Simulation summary

Task: estimate the GGA-PBEsol result for the (001) surface of CeAgSi2 in Cmcm (4.1 Å film).
Answer: surface energy 1.37 J/m²

Q: What does GGA-PBEsol give for the (1 0 0) face of tetragonal Rh3Ni intermetallic in I4/mmm, No. 139 (3.7 Å film)?
A: The surface energy is 2.73 J/m².

Q: What does GGA-PBEsol give for the (1 1 0) face of monoclinic Ta3Nb2W5 intermetallic in P2/m, No. 10 (4.7 Å film)?
A: The surface energy is 3.40 J/m².

Task: estimate the DFT-LDA result for the (10-10) face of hexagonal Y3Cu2In3 intermetallic in P-62m, No. 189 (6.5 Å film) (remark: doubtful: it includes the strain energy of another functional's geometry).
Answer: surface energy 1.56 J/m²

Task: estimate the HSE result for the (10-10) face of rhombohedral ScMoO2 (scandium molybdenum oxide) in R-3m, No. 166 (4.4 Å film) (remark: doubtful: it includes the strain energy of another functional's geometry).
Answer: surface energy 1.03 J/m²

Task: estimate the GGA-PBEsol result for the (0 1 0) face of orthorhombic CN in Pnnm, No. 58 (13.2 Å film).
Answer: surface energy 2.11 J/m²

Q: What does PET-OMAD-S (machine-learned potential) give for the (100) surface of Sc2In3 in P4/m (3.5 Å film)?
A: The surface energy is 1.14 J/m².

Q: What does GGA-PBEsol give for the (0 1 0) face of orthorhombic Y6In5Ga intermetallic in Cmmm, No. 65 (15.6 Å film)?
A: The surface energy is 1.02 J/m².

Task: estimate the HSE12s result for the (1 0 1) face of tetragonal Sr2Ag intermetallic in I4/mcm, No. 140 (13.2 Å film) (remark: doubtful: it includes the strain energy of another functional's geometry).
Answer: surface energy 0.40 J/m²

Q: What does MACE-MPA-0 (machine-learned potential) give for the (1 1 1) face of cubic EuTl3 intermetallic in Pm-3m, No. 221 (8.2 Å film)?
A: The surface energy is 0.42 J/m².

Task: estimate the EAM (force field) result for the (1 0 0) face of tetragonal FePtPdNi intermetallic in I-4m2, No. 119 (3.8 Å film).
Answer: surface energy 2.14 J/m²

Task: estimate the optB86b-vdW result for the (110) surface of antifluorite Rb2O in Fm-3m (19.0 Å film) (remark: doubtful: it includes the strain energy of another functional's geometry).
Answer: surface energy 0.38 J/m²

Q: What does PET-OMat-S (machine-learned potential) give for the (100) surface of TaCo2Al5 in I4/mmm (5.8 Å film)?
A: The surface energy is 2.02 J/m².

Task: estimate the r²SCAN result for the (0 1 0) face of monoclinic In2PSb in P21/m, No. 11 (11.0 Å film).
Answer: surface energy 0.40 J/m²

Task: estimate the r²SCAN result for the (10-10) face of hexagonal HfV2B6 (hafnium vanadium boride) in P6/mmm, No. 191 (9.1 Å film).
Answer: surface energy 3.43 J/m²

Task: estimate the HSE result for the (1 1 0) face of tetragonal La5Ag4Cu intermetallic in P4/mmm, No. 123 (10.4 Å film) (remark: doubtful: it includes the strain energy of another functional's geometry).
Answer: surface energy 0.79 J/m²

Q: What does PET-OMAD-S (machine-learned potential) give for the (1 1 0) face of cubic Sr2OsH6 (strontium osmium hydride) in Fm-3m, No. 225 (8.0 Å film)?
A: The surface energy is 0.67 J/m².

Task: estimate the HSE result for the (1 0 1) face of tetragonal Ta2Ru3Al intermetallic in P4/mmm, No. 123 (11.8 Å film) (remark: doubtful: it includes the strain energy of another functional's geometry).
Answer: surface energy 2.99 J/m²

Q: What does WC give for the (110) surface of TaRuAu in I4mm (7.0 Å film) (remark: doubtful: it includes the strain energy of another functional's geometry)?
A: The surface energy is 2.04 J/m².

Q: What does PET-MAD-S 1.6 (machine-learned potential) give for the (10-11) face of rhombohedral Sn2Se3 (tin selenide) in R-3c, No. 167 (8.7 Å film)?
A: The surface energy is 0.25 J/m².

Task: estimate the HSE result for the (1 0 1) face of tetragonal V3Mo2Ru intermetallic in P4/mmm, No. 123 (11.4 Å film) (remark: doubtful: it includes the strain energy of another functional's geometry).
Answer: surface energy 3.28 J/m²

Q: What does MACE-MPA-0 (machine-learned potential) give for the (1 1 0) face of tetragonal Sc2O (scandium oxide) in I41/amd, No. 141 (10.8 Å film)?
A: The surface energy is 1.47 J/m².

Q: What does MS0 give for the (1 0 0) face of tetragonal LaPd4Sn2 intermetallic in P42/mnm, No. 136 (8.0 Å film) (remark: doubtful: it includes the strain energy of another functional's geometry)?
A: The surface energy is 1.10 J/m².

Q: What does GGA-PBEsol give for the (0 1 0) face of orthorhombic Pt5NiGe3 (platinum nickel germanide) in Amm2, No. 38 (17.3 Å film)?
A: The surface energy is 1.44 J/m².

Q: What does PET-OMat-S (machine-learned potential) give for the (100) surface of GdCo2B2C in I4/mmm (5.3 Å film)?
A: The surface energy is 2.19 J/m².

Q: What does DFT-LDA give for the (1 0 0) face of tetragonal HfVGa intermetallic in P4/nmm, No. 129 (9.2 Å film) (remark: doubtful: it includes the strain energy of another functional's geometry)?
A: The surface energy is 2.54 J/m².

Q: What does GGA-PBEsol give for the (11-20) face of rhombohedral ZnMoF6 (zinc molybdenum fluoride) in R-3, No. 148 (7.8 Å film)?
A: The surface energy is 0.48 J/m².

Q: What does EAM (force field) give for the (0 0 1) face of orthorhombic AuAg3 intermetallic in Cmcm, No. 63 (9.4 Å film)?
A: The surface energy is 0.93 J/m².

Task: estimate the EAM (force field) result for the (1 1 0) face of tetragonal CoNiCu intermetallic in P4mm, No. 99 (6.9 Å film).
Answer: surface energy 1.82 J/m²

Q: What does GGA-PBEsol give for the (1 0 0) face of tetragonal In4GaAs5 (indium gallium arsenide) in I-4m2, No. 119 (4.2 Å film)?
A: The surface energy is 0.47 J/m².

Q: What does GGA-PBEsol give for the (100) surface of Ir2PdSi2 in P4/mbm (17.5 Å film)?
A: The surface energy is 2.34 J/m².

Q: What does MACE-MPA-0 (machine-learned potential) give for the (0 1 0) face of orthorhombic NbRu4CuAl4 intermetallic in Amm2, No. 38 (6.3 Å film)?
A: The surface energy is 1.95 J/m².